We ran DFT-r2SCAN on Zr2VPtN in No. 123 and found that its states at the Fermi level is 0.16 per eV per atom.